DFT results

Compound  Space group  Case  Method  Remark  Result
amorphous In-Ga-O with In:Ga = 1:2  -  O atom (bonded to 1 In and 2 Ga; to 3 Ga without the defect; 2.80 Å from the defect) at interstitial H (charge -1; as H on metal; nearest metals Ga at 1.5 Å, Ga at 2.2 Å, Ga at 2.8 Å, Ga at 3.1 Å and Ga at 3.7 Å)  HSE06 on r2SCAN geometries  such values missed their lab check; a learned potential made the glass; usually not the lowest form at this charge; includes a lasting rearrangement of the glass; the sign means little, as η is near 1  ¹⁷O C_Q -4.65 MHz
AlN(0001) surface with 3/4 of the topmost Al atoms terminated by NH$_{2}$ and the remaining 1/4 by NH$_{3}$  -  surface N atom (bonded to 3 H and Al; accepting an H bond from N, donating an H bond to F, donating 2 H bonds to N; level with the adsorbate-free surface's top heavy atom) beside reacted HF (split into F (on Al) and H (on N)), coverage 1.00 per nm²  r2SCAN ΔSCF on r2SCAN+rVV10 geometries  its lab check passed, but had no case like this; the slab has an unscreened polarization field; the slab's own field lowers the top's lines by roughly 0.55 eV against the substrate's; other products may be lower  E$_{B}$(N 1s) (adsorbate-free surface E$_{vac}$ = 0, calibrated to one experimental line) 404.09 eV; nitrogen 1s core-electron binding energy shift (ΔCEBE) from the same level in the substrate 3.39 eV; N 1s BE shift from the substrate line (initial-state part only) 2.09 eV
substrate-free ZrO$_{2}$ film with a thickness of 8 cation layers, cut parallel to the (001) plane of the polar Pca21 crystal  -  polar axis c, with 2 H2O taken up on each face and 1 × (H⁺ taken off on the positive face and H⁺ added on the negative face) per 27 Å² cell  r2SCAN+rVV10  not checked against measurements; rough, as the bare film leaves this phase  ΔE per cell for H$_{2}$O uptake by the bare film (ΔE < 0 is favorable) -6.748 eV
Si dangling bond bonded to three C atoms near the interface between nitrided SiO$_{2}$ and the polar faces of 4H-SiC  -  0.7 Å into the 4H-SiC from interface 1, the Si face, (0001), of 4H-SiC against nitrided SiO2, total charge 0, reaction: Si-H + H2O → Si-OH + H2  RPBE  one path at one site in one model; not checked against measurements  energy of the initial state with respect to a lone neutral passivated site and a free H$_{2}$O molecule 0.99 eV; TS energy vs. isolated neutral passivated site + H$_{2}$O(g) 2.29 eV; product-state energy referenced to the isolated neutral passivated defect and gaseous H$_{2}$O -0.40 eV
bare Ir(111)  -  C atom (in C14H17Ru; bonded to H, 2 C and Ru; one of 7 alike) of the adsorbed product of the step Ru(EtCp)2 → C14H17Ru* + H* (Ru(EtCp)2 dissociates at a C-H bond of an ethyl's CH3), coverage 0.98 per nm²  r2SCAN+rVV10  the product may have lower forms  bonded C–H distance 1.08 Å; minimum C–C bond length 1.42 Å; longest C–C bond 1.43 Å; bonded C–Ru distance 2.20 Å; vertical position with respect to the top non-H surface atom prior to adsorption 4.2 Å
breaking of the germanium-germanium bond in GeH$_{2}$(OH)-GeH$_{3}$ (a molecular model of germanium) by the OH⁻ ion in water  -  3 further explicit waters, etchant at 1 mol/L, associative path  r2SCAN-D4/SMD//B3LYP-D4  this method missed its lab check  Gibbs free energy of association of the separated reactants into the reactant complex at 25 °C 7.4 kJ mol⁻¹; activation free energy ΔG‡ from the isolated reactants to TS1 at 25 °C (H transfer with formation of the Ge-O bond) 33.7 kJ mol⁻¹; relative free energy ΔG of the adduct IM1 at 25 °C (separated reactants taken as zero) 30.9 kJ mol⁻¹; free energy of the second transition state (Ge–Ge bond breaking) with respect to the isolated reactants at 25 °C 69.7 kJ mol⁻¹; Gibbs free energy of the second intermediate (bond cleaved, new group on the central atom) relative to the separated reactants at 25 °C 50.6 kJ mol⁻¹; Gibbs free energy change at 25 °C from the isolated reactants to the third transition state (transfer of hydrogen) 62.2 kJ mol⁻¹
gaseous Rh(MeCp)  -  name: (methylcyclopentadienyl)rhodium  B2GP-PLYP-D3(BJ)//ωB97X-D3(BJ)  not checked against measurements  first adiabatic ionization energy 6.16 eV; vertical first electron affinity 0.59 eV; adiabatic electron affinity (EA_a) 0.62 eV; vertical electron detachment energy of the anion 0.67 eV
gas-phase reaction cyclo[C(CH2CH3)CH2CH2CH2CH2CH] → cyclo[C(CHCH2)CH2CH2CH2CH2CH] + H2  -  -  ωB97M(2)//PBE0-D3(BJ)  not checked against measurements  ΔH_298K of reaction 117.4 kJ mol⁻¹
Al(C2H5)Cl2 adsorbed on Al-terminated Al3Ta(110)  -  -  detailed balance with unit sticking on optB88-vdW//rev-vdW-DF2  the same calculation in rev-vdW-DF2 missed its lab check on binding energies  log10 k$_{des}$(200 °C) in s⁻¹ -3.5; log10 k$_{des}$(300 °C) in s⁻¹ 0.1; log10 k$_{des}$(400 °C) in s⁻¹ 2.7
InGaZnO$_{4}$ quenched into the amorphous state at 3 K ps⁻¹  -  O atom (bonded to 2 In, 1 Ga and 1 Zn; 3.77 Å from the defect) at an O vacancy (charge +2; the missing O was bonded to 3 In; nearest metals In at 2.2 Å, In at 2.3 Å, In at 2.4 Å, Zn at 2.8 Å and Ga at 3.4 Å)  LAK on r2SCAN geometries  such values missed their lab check; a learned potential made the glass; includes a lasting rearrangement of the glass  ¹⁷O C_Q -2.62 MHz
an isolated pair of neutral Ru and Cd atoms  -  lowest electronic state found, head-on collision, by centre-of-mass energy  scalar-relativistic PBE0  not checked against measurements  closest-approach distance at 1000 eV 0.700 Å; closest-approach distance at 3000 eV 0.502 Å
beta-Si3N4  P63/m  Al on Si's site next to a vacancy of N, charge +1, spin 1/2, on the N site with 3 Si at a mean 1.73 Å, about Cs symmetry, nucleus: N with 2 Si at 1.72 Å and 1 Al at 1.77 Å, 3.21 Å from the atom with the most spin  HSE06  this charge is never the stable one  p-projected spin magnetization within the atom's PAW sphere 0.011 electrons
gaseous WHF  -  name: fluorohydridotungsten  ωB97M-V//ωB97X-D3(BJ)  not checked against measurements; a ground state's spin is unsure  adiabatic electron affinity (EA_a) 1.25 eV; vertical electron detachment energy of the anion 1.39 eV
insertion Al(CH$_{3}$)$_{2}$Cl(g) + SiCl$_{2}$(g) → Al(SiCl$_{2}$CH$_{3}$)(CH$_{3}$)Cl(g)  -  -  ωB97X-D3(BJ)  -  Al–C distance in the product (broken bond) 3.71 Å; BO_Mayer(Al–C) of the broken bond in the product 0.00; length of the newly formed Al–Si bond in the product 2.42 Å; MBO(Al–Si) for the new bond in the product 0.84; length of the newly formed Si–C bond in the product 1.85 Å; MBO(Si–C) for the new bond in the product 1.16
the gas-phase silylation SiH2Cl2 + SiH4 → SiH3SiHCl2 + H2  -  -  ωB97M-V//ωB97X-D3(BJ)  not checked against measurements  298 K reaction enthalpy 18.4 kJ mol⁻¹; Gibbs free energy of reaction at 100 °C and 1 bar 21.8 kJ mol⁻¹; Gibbs free energy of reaction at 200 °C and 1 bar 22.4 kJ mol⁻¹; Gibbs free energy of reaction at 300 °C and 1 bar 22.6 kJ mol⁻¹; Gibbs free energy of reaction at 400 °C and 1 bar 22.5 kJ mol⁻¹
3-atom Mo nanocluster on the (101) face of α-cristobalite SiO$_{2}$ carrying 2.4 Me3SiO groups/nm² and 2.4 OH groups/nm²  -  lowest flat-lying form  r2SCAN+rVV10  may include a change of the surface itself; an atom lies within the surface; the flat form isn't level  closest Mo···Mo contact within the cluster 2.10 Å; min. distance to a surface hydrogen atom 2.09 Å; q$_{B}$(cluster) 0.27 e; cluster-projected net spin moment, Hirshfeld scheme 1.8 μ_B; E$_{adh}$, frozen free-cluster reference (positive = bound) 1.08 eV